DFT results

tetragonal Rb₂PtI₂Br₄ [I4/mmm, #139], gap: HSE06, wavelength: 589, thickness: 500 / r²SCAN+rVV10 with independent particles and HSE06's gap, where absorption reaches 1 per μm (remark: by direct transitions alone, 0.74 eV above the indirect gap) / photon energy at which the absorption coefficient reaches 1 μm⁻¹: 2.13 eV
cubic KBa₂BrO₆ [Fm3̄m, #225] / r²SCAN / ΔHf: -1.50 eV/atom
rhombohedral TlSbTe₂ [R3̄m, #166] / r²SCAN+rVV10 / ΔHf: -0.22 eV/atom
monoclinic La₂LuMnO₆ [P2₁/c, #14] / GGA-PBE / volume per atom: 13.7 Å³ per atom